Simulation summary

[transition-state theory on RPBE with PBEsol's prefactor] lone rhodium adatom at an A step on Rh(111) whose edge has germanium in every second site (remark: the same calculation in r2SCAN+rVV10 missed its lab check on barriers; the adatom is metastable, as it's lower once it enters or rearranges the surface; the added element's arrangement is assumed; only a scale, as the barrier is under 3 kT): k_terrace per path for hopping (T = 400 °C) = 1.7e+11 s⁻¹
[r2SCAN+rVV10] AsH₃ on clean NiAl(110), coverage 1.08 per nm², reacted: split into AsH (on Al and Ni) and 2 × H (on Ni), 2 As-H bonds opened (remark: this method missed its lab check; other products may be lower): reactive adsorption energy E_ads vs. gas-phase adsorbate (more negative = stronger binding) = -2.19 eV
[B2GP-PLYP-D3(BJ)//ωB97X-D3(BJ)] F atom loss from gaseous TaF₅(OH₂) to form TaF₄(OH₂) (remark: not checked against measurements): BDE(0 K) = 6.29 eV
[DFT-PBEsol] (Al + F)-doped rutile TiO₂ (8-f.u. cell, 1 Ti replaced with Al, 1 O replaced with F), lowest arrangement found, (110) film clamped to the lattice of IrO2, space group Cm, the ideal rutile cell's axes a ≤ b, single domain at 0 K and fixed strain (remark: the same calculation in r2SCAN+rVV10 missed its lab check; the cell is polar, so this may be a frozen ferroelectric's response; undoped rutile TiO2 comes out much too soft): out-of-plane ε_r between E = −1 and +1 MV/cm = 89.5, out-of-plane polarization change ΔP_⊥ under a field of 1 MV/cm applied in the stiffer sense = 7.68 μC/cm², dielectric energy storage density under 1 MV/cm perpendicular to the film for the stiffer field sign = 3.73 J/cm³
[DFT-r2SCAN] wurtzite AlN co-doped with 12.5% Mg and 12.5% Zr on the cation sublattice, with the dopants forming complete columns along the c axis, stress-free, Al36Mg6Zr6N48 cell: low-frequency dielectric constant for E ⊥ c, clamped cell = 8.87, c-axis static dielectric constant, strain-clamped = 12.26
[PBEsol ΔSCF on r2SCAN+rVV10 geometries] pristine Ru(0001), C atom (bonded to 3 H, and to 3 Ru of the surface) of intact adsorbed CH3, coverage 0.99 per nm²: C 1s core-level binding energy relative to E_F (calibrated against one experimental peak) = 284.22 eV
[r2SCAN ΔSCF on r2SCAN+rVV10 geometries] (1̄11)-oriented monoclinic HfO₂ after surface hydroxylation (2.3 × 10¹⁴ terminal and 2.3 × 10¹⁴ bridging OH groups/cm²), Hf atom (in C5H5Hf; bonded to 5 C, and to 3 O of the surface) of the adsorbed product of the step O-H* + (O)2Hf(C5H5)(NMe2)* → (O)3Hf(C5H5)* + HNMe2 (earlier: HfCp(NMe2)3 binds at O-H and loses NMe2 as HNMe2, then the grafted group loses NMe2 as HNMe2 to another O-H), coverage 0.76 per nm² (remark: not checked against measurements; the product may have lower forms; less sure for a transition metal in a compound): Hf 4f7/2 CLS (reference: Hf coordinated to 3 N and 5 C in a free CpHf(NMe2)3 molecule) = 0.80 eV, initial-state part of the Hf 4f7/2 shift (relative to Hf bonded to 3 N and 5 C in gaseous HfCp(NMe2)3) = 1.44 eV, final-state (screening) part of the Hf 4f7/2 shift (relative to Hf bonded to 3 N and 5 C in gaseous HfCp(NMe2)3) = -0.64 eV
[r2SCAN+rVV10] Gd-Ta co-doped m-HfO₂ (P21/c), 6.25 cat% Gd and 6.25 cat% Ta, stress-free, one quasi-random Hf28Gd2Ta2O64 cell (remark: not checked against measurements): one third of the trace of the optical dielectric tensor = 4.63
[RPBE] Sc substituting for Al at the metastable form of the coincidence interface of Al3Sc(111) with N-terminated wurtzite AlN(000-1), one antisite atom per 1.16 nm², matched at 4:13 surface cells, rotated by 13.9°, AlN strained by 3.2% and 3.2% (remark: the same calculation in r2SCAN missed its lab check; an idealized interface, with no sites tried inside the AlN; the clean interface may be only metastable; the fracture surfaces are metastable; a lower, rearranged form isn't counted; the conductor would break within itself first; includes a transfer of charge that parted faces wouldn't have): ΔW_sep per antisite (Rice–Wang), antisite on the AlN fracture surface, negative if embrittling = -2.75 eV
[ωB97M-V without VV10//ωB97X-D3(BJ)] gaseous PdOBr, name: bromooxopalladium: total dipole moment = 1.78 D
[LAK on r2SCAN geometries] a-InGaO (In:Ga = 1:1), Ga atom (bonded to 6 O at 1.88 to 2.17 Å), defect-free, quenched sample 3 (remark: such values missed their lab check; a learned potential made the glass): NQCC C_Q for Ga-71 = 23.5 MHz
[HSE06 on r2SCAN geometries] a-InGaO (In:Ga = 2:1), O atom (bonded to 2 In and 1 Ga; 2.92 Å from the defect) at an O vacancy (charge 0; the missing O was bonded to 2 In and 1 Ga; nearest metals In at 1.7 Å, In at 1.7 Å, Ga at 2.6 Å, Ga at 3.1 Å and Ga at 3.3 Å) (remark: such values missed their lab check; a learned potential made the glass; it may ionize in a larger cell): ¹⁷O C_Q = 5.48 MHz
[DFT-r2SCAN] FeSi-type cobalt monosilicide, Mo-on-Co substitution (remark: not checked against measurements): lowest eigenvalue of the elastic dipole tensor (positive for lattice expansion) = 16.4 eV, intermediate principal elastic dipole component (sign convention: positive = expansive) = 16.4 eV, largest principal value of the elastic dipole tensor (positive for lattice expansion) = 18.2 eV
[ωB97M-V/C-PCM//B3LYP-D4] aqueous etching reaction in which HF acts with H₃PO₄ to split the Si–N bond of Si(NH₂)₃-N(SiH₃)₂ (a model cluster for Si3N4), 3 further explicit waters, etchant at 1 mol/L, its parts already together, associative path (remark: this method missed its lab check; the change with temperature is unreliable; probably overstates the barrier, as another protonated group would leave first; ωB97M-V's Si-N barriers are far below those from measured etch rates): log10 of the per-bond transition state theory rate in s⁻¹ at 80 °C with 1 M preformed etchant complex = -4.9, log10 of the per-bond transition state theory rate in s⁻¹ at 160 °C with 1 M preformed etchant complex = -1.5
[ωB97X-D3(BJ)] gaseous TaCl4I⁺, doublet, cation of: tetrachloroiodotantalum: widest Cl–Ta–I angle = 126 deg
[DFT-r2SCAN] wurtzite gallium(III) nitride, P–H complex (P_N–Hᵢ), charge +1, Cs symmetry, local vibrational mode: the highest of 6 found about its light atoms, mainly a stretch of N-H (remark: the structure may be metastable in r2SCAN): Δω_harm (H→D at the defect) = -893.7 cm-1, ν(H)/ν(D) (harmonic, H → D at the defect) = 1.371, harmonic wavenumber shift Δν for ¹⁵N-for-¹⁴N substitution at one nitrogen atom 1.02 Å from the defect's hydrogen = -6.7 cm-1